We ran r2SCAN on CuGaIrNi (#216) and found that its Ga 4s orbital occupancy per atom is 1.2, its normalized first moment of the occupied Ga 4s projected density of states about EF is -7.64 eV, its Ga 4p orbital occupancy per atom is 2.5 and its normalized first moment of the occupied Ga 4p projected density of states about EF is -4.33 eV.